Q: What does a collision-limit estimate on ωB97M-V//PBE0-D3(BJ) give for the gas-phase reaction [Ag(Me-amd)]2 → 2 Ag(Me-amd) (Me-amd: N,N'-dimethylacetamidinato) (remark: not checked against measurements; unsure, as CCSD(T) disagrees)?
A: The log₁₀ of the upper-bound high-pressure-limit rate coefficient in s⁻¹ at 400 °C is -0.5.